First-principles data

1. ScCu₄Al (space group F4̄3m, No. 216): r2SCAN reflectance at 450 nm 58 %, reflectance at 550 nm 69 %, reflectance at 633 nm 75 %, reflectance at 650 nm 75 %